First-principles data

| Compound | Theory | Result |
|---|---|---|
| C-containing Si(001) at +3% strain in equilibrium with a reservoir of Bi at Δμ = −0.2 eV | r2SCAN | surface energy 0.622 J/m²; clearing potential -1.07 eV; distance to a phase boundary 0.68 eV; segregation energy -0.0575 eV |
| Ge-containing Si(001) at −3% strain in equilibrium with a reservoir of I at Δμ = −0.5 eV | LDA | surface energy 0.731 J/m²; mean surface stress -0.0666 N/m; distance to a phase boundary 0.58 eV; segregation energy -0.0303 eV |
| Sb-containing Ge(001) at −1.5% strain in equilibrium with a reservoir of H at Δμ = −0.365 eV | DFT-r2SCAN | surface energy 0.786 J/m²; clearing potential -0.632 eV; distance to a phase boundary 0.27 eV; segregation energy -1.78 eV |